CsNbO3 in P4mm by DFT-PBEsol => energy of formation -2.56 eV per atom
Al4PAsSb2 in Amm2 by SevenNet-0 (machine-learned potential) => shear modulus (Hill average) 22.58 GPa, Young's modulus (Hill average) 60.35 GPa, highest zone-centre vibration of the computed cell 350.6 cm⁻¹, Poisson's ratio (Hill average) 0.336, Vickers hardness (empirical estimate) 3.410 GPa, longitudinal speed of sound in a polycrystal 4.969 km/s